First-principles data

Q: What does HSE06 give for Zn4SeS3 (P-43m) (remark: doubtful: it includes the strain energy of another functional's geometry)?
A: The ZnSe–ZnS mixing energy (F-43m endmembers as reference) is 7.178 meV atom⁻¹.

Q: What does HSE06 give for Zn2SeS (P-4m2) (remark: doubtful: it includes the strain energy of another functional's geometry)?
A: The ZnSe–ZnS mixing energy (F-43m endmembers as reference) is 9.047 meV atom⁻¹.